crystal; space group; method; remark; result
LaAg2ZnIn; Cmcm; PET-OMAD-S (machine-learned potential); doubtful: it relaxed to a cell whose proportions differ from the given one's by over 8%; V/N 22.1 Å3/atom
LaZnSi; #194; DFT (PBEsol); -; lowest optical phonon frequency at Γ (imaginary shown as negative) 102.4 cm-1
Ru3Ni2Al5; #123; MACE-MPA-0 (machine-learned potential); without LO-TO splitting; maximum zone-center phonon frequency (no LO-TO splitting) 339 cm-1
Ga2Te2Se; #8; rVV10; -; V/N 30.5 Å3/atom
NaAg3ZrS4; #215; HSE06 hybrid DFT; -; "calculated minimum vertical band gap 2.979 eV; harmonic mean of the directional hole effective masses 0.759 mₑ; shear modulus (VRH average) 14.10 GPa; Young's modulus (Voigt–Reuss–Hill average) 36.78 GPa; elastic stiffness constant C11 60.18 GPa; elastic stiffness constant C12 16.87 GPa"
CaZnTa2N2O4; #121; HSE06 hybrid DFT; doubtful: it includes the strain energy of another functional's geometry; ΔE_mix vs. I4/mcm CaTaNO2 and I4/mcm ZnTaNO2 -2.178 meV/atom
GeSi5; C2/m; MACE-MPA-0 (machine-learned potential); without LO-TO splitting; maximum zone-center phonon frequency (no LO-TO splitting) 413 cm-1
CaCd2ZnSe4; #160; HISS; -; V/N 28.5 Å3/atom